DFT results

VMnFeGa intermetallic (No. 216) | r2SCAN (remark: doubtful) | average volume per atom: 13.3 A^3/atom
Pb3Mg2S4Se (No. 166) | PBEsol | average volume per atom: 22.9 A^3/atom
BaAg2SnTe2SSe (P1) | r2SCAN | average volume per atom: 30.8 A^3/atom
Ca3Zn3Cd intermetallic (No. 44) | BEEF-vdW | average volume per atom: 26.7 A^3/atom
ZrTi3Ni4Ge4 (zirconium titanium nickel germanide) (No. 215) | r2SCAN+rVV10 | average volume per atom: 15.2 A^3/atom
Hf4NiPd7Sn4 intermetallic (No. 215) | BEEF-vdW | average volume per atom: 17.9 A^3/atom
Hf2C (hafnium carbide) (No. 164) | r2SCAN | average volume per atom: 16.5 A^3/atom
Li2BeGe (lithium beryllium germanide) (No. 216) | LDA | average volume per atom: 11.7 A^3/atom